Simulation summary

[TASK] lanthanum tin germanide La₄SnGe₃ in Cm, monoclinic: density of states within about 0.2 eV of the Fermi level = 0.644 states/eV per atom
[HISS] intermetallic V₂MoCr in Fm3̄m, cubic, uniaxial strain ∥ [110]: +0.75%: density of states within about 0.2 eV of the Fermi level = 0.646 states/eV per atom, mean Fermi velocity = 6.278 10⁵ m/s, energy relative to the unstrained cell = 15.11 meV/atom, uniaxial stress, positive in tension = -4.849 GPa
[r2SCAN+SOC] Ti₂CSb in P6₃/mmc, hexagonal: density of states within about 0.2 eV of the Fermi level = 0.668 states/eV per atom
[HSE06] calcium bismuth antimonide Ca₂BiSb₂ in Immm, orthorhombic, (100) plane strained biaxially by +2.4%: density of states within about 0.2 eV of the Fermi level = 0.347 states/eV per atom, energy relative to the unstrained cell = 6.678 meV/atom, mean in-plane stress, positive in tension = 1.267 GPa
[r²SCAN] VNi2Al in Fm-3m: density of states within about 0.2 eV of the Fermi level = 0.821 states/eV per atom, mean Fermi velocity = 2.497 10⁵ m/s
[GGA-PBEsol] intermetallic MgIn₂ in R32, rhombohedral (remark: doubtful): density of states within about 0.2 eV of the Fermi level = 0.388 states/eV per atom
[optB88-vdW] SnHgCu₂Se₂Te₂ in Fmm2, orthorhombic, uniaxial strain ∥ [010]: -0.5%: density of states within about 0.2 eV of the Fermi level = 0.133 states/eV per atom, energy relative to the unstrained cell = 0.077 meV/atom, uniaxial stress, positive in tension = -0.217 GPa
[SCAN+rVV10] intermetallic Ta₄Ru₃Al in P4/mmm, tetragonal: density of states within about 0.2 eV of the Fermi level = 0.832 states/eV per atom
[MS-B86bl] zinc germanide Zn₂Ge in Fm3̄m, cubic, constrained to the Zn₂Si lattice: density of states within about 0.2 eV of the Fermi level = 0.195 states/eV per atom, mean Fermi velocity = 10.61 10⁵ m/s
[r²SCAN] intermetallic PtAl₅ in C2/m, monoclinic: density of states within about 0.2 eV of the Fermi level = 0.306 states/eV per atom
[PBEsol+SOC] intermetallic NiPt₅Fe₂ in I4/mmm, tetragonal: density of states within about 0.2 eV of the Fermi level = 1.056 states/eV per atom, largest spin moment on one atom = 3.144 μB, largest orbital moment on one atom, in size = 0.076 μB
[LDA] intermetallic MgTiRuIr in F4̄3m, cubic, (111) plane strained biaxially by +1%: density of states within about 0.2 eV of the Fermi level = 0.718 states/eV per atom, mean Fermi velocity = 4.353 10⁵ m/s